First-principles data

(0001)-oriented wurtzite-phase ZnO, surface-hydroxylated to 5.6 bridging OH groups/nm², surface Zn atom (bonded to 4 O; 1.3 Å below the adsorbate-free surface's top heavy atom; one of 3 alike) beside reacted AlMe3 (split into C2H6Al (on O) and CH3 (on Zn)), coverage 0.92 × 10¹⁴ cm⁻² / r2SCAN ΔSCF on r2SCAN+rVV10 geometries (remark: its lab check passed, but had no case like this; the slab has an unscreened polarization field; the slab's own field lowers the top's lines by roughly 0.2 eV against the substrate's; other products may be lower) / Zn 2p3/2 BE shift from the substrate signal: 0.32 eV / initial-state Zn 2p3/2 chemical shift referenced to the substrate signal: 0.10 eV
a-InZnO (In:Zn = 1:3), In atom (bonded to 6 O; 3.78 Å from the defect) at an O vacancy (charge +2; the missing O was bonded to 1 In and 3 Zn; nearest metals Zn at 2.2 Å, Zn at 2.4 Å, Zn at 2.4 Å, In at 2.6 Å and Zn at 3.1 Å) / r2SCAN meta-GGA (remark: not checked against measurements; a learned potential made the glass; without the cell's charged background, about 0.2 eV higher per unit of positive charge; with the core hole its sign may differ) / initial-state contribution to the In 1s binding energy shift from the average over In atoms in the defect-free film: -0.20 eV / In 1s binding energy shift in the initial-state approximation, relative to the same atom without the defect: -0.21 eV